Compound & System & Method & Remark & Shortest bond length between an Se atom of the adsorbate and an Ru atom of the surface [Å] & Largest Δd(Se-H) on adsorption [Å] \\
\hline
H$_{2}$Se adsorbed on the bare (0001) facet of Ru & coverage 0.99 per nm², intact & r²SCAN+rVV10 & at best metastable, as a reacted form is lower in r2SCAN+rVV10 & 2.49 & 0.022 \\